DFT results

Within a thermal average over PBEsol's bands (fitted to HSE06's, with spin-orbit coupling), CdBeTe2 [P-4m2] (carriers: holes) is found to have a conductivity effective mass of holes from the HSE06 band structure of 0.323 m_0. Within a thermal average over PBEsol's bands (fitted to HSE06's, with spin-orbit coupling), rhombohedral molybdenum oxide MoO₃ [R3c, no. 161] (carriers: holes) is found to have a conductivity effective mass of holes from the HSE06 band structure of 3.709 m_0. Within a thermal average over PBEsol's bands (fitted to HSE06's), orthorhombic WMo₂Se₂S₄ [Cmcm, no. 63] is found to have a conductivity effective mass of holes from the HSE06 band structure of 0.698 m_0. Within a thermal average over PBEsol's bands (fitted to HSE06's, with spin-orbit coupling), cubic platinum tin sulfide PtSnS [P2₁3, no. 198] (carriers: both) is found to have a conductivity effective mass of holes from the HSE06 band structure of 0.363 m_0. tetragonal ordered Cd₀.₅Zn₀.₅Te [P4̄m2, no. 115] (carriers: holes) was studied in a thermal average over PBEsol's bands (fitted to HSE06's, with spin-orbit coupling), where its conductivity effective mass of holes from the HSE06 band structure equals 0.491 m_0. Within a thermal average over PBEsol's bands (fitted to HSE06's, with spin-orbit coupling), Ag2CdSiTeS3 [Cm] is found to have a conductivity effective mass of holes from the HSE06 band structure of 0.860 m_0. α-GeTe [R3m, no. 160] (carriers: holes) was studied in a thermal average over PBEsol's bands (fitted to HSE06's, with spin-orbit coupling) (remark: not converged), where its conductivity effective mass of holes from the HSE06 band structure equals 0.155 m_0. Within a thermal average over PBEsol's bands (fitted to HSE06's, with spin-orbit coupling), tetragonal SiAs₄S₈ [I4̄, no. 82] (carriers: holes) is found to have a conductivity effective mass of holes from the HSE06 band structure of 2.595 m_0. Within a thermal average over PBEsol's bands (fitted to HSE06's, with spin-orbit coupling), tetragonal zinc beryllium selenide ZnBe₃Se₄ [I4̄2m, no. 121] (carriers: holes) is found to have a conductivity effective mass of holes from the HSE06 band structure of 0.635 m_0. Within a thermal average over PBEsol's bands (fitted to HSE06's), orthorhombic strontium titanium oxide SrTi₂O₅ [Cmcm, no. 63] is found to have a conductivity effective mass of holes from the HSE06 band structure of 1.154 m_0. Within a thermal average over PBEsol's bands (fitted to HSE06's, with spin-orbit coupling), orthorhombic magnesium beryllium telluride MgBe₃Te₄ [Pmn2₁, no. 31] (carriers: holes) is found to have a conductivity effective mass of holes from the HSE06 band structure of 0.480 m_0. pseudobrookite Sc₂TiO₅ (carriers: holes) was studied in a thermal average over PBEsol's bands (fitted to HSE06's), where its conductivity effective mass of holes from the HSE06 band structure equals 1.546 m_0. Within a thermal average over PBEsol's bands (fitted to HSE06's, with spin-orbit coupling), chalcopyrite CuBS₂ (carriers: holes) is found to have a conductivity effective mass of holes from the HSE06 band structure of 0.853 m_0. tetragonal copper gold tantalum telluride CuAu₂TaTe₄ [P4̄2m, no. 111] (carriers: holes) was studied in a thermal average over PBEsol's bands (fitted to HSE06's, with spin-orbit coupling), where its conductivity effective mass of holes from the HSE06 band structure equals 0.350 m_0. hexagonal BN [P6̄m2, no. 187] (carriers: holes) was studied in a thermal average over PBEsol's bands (fitted to HSE06's), where its conductivity effective mass of holes from the HSE06 band structure equals 1.609 m_0. Within a thermal average over PBEsol's bands (fitted to HSE06's, with spin-orbit coupling), LiTaRhIn [F-43m] (carriers: holes) is found to have a conductivity effective mass of holes from the HSE06 band structure of 0.469 m_0.